Simulation summary

Calculations on oxygen vacancy (V_O) in amorphous InGaZnO4 quenched at 3 K/ps (per-site values, averaged) with HSE06 + transition-state theory with r2SCAN prefactors (remark: a learned potential made the glass; not checked against measurements) yield a log10 of the vacancy hop rate (s⁻¹), lowest-barrier hop, charge state +2, 100 °C of 3.7, a log10 of the vacancy hop rate (s⁻¹), lowest-barrier hop, charge state +2, 250 °C of 6.4 and a log10 of the vacancy hop rate (s⁻¹), lowest-barrier hop, charge state +2, 400 °C of 7.8.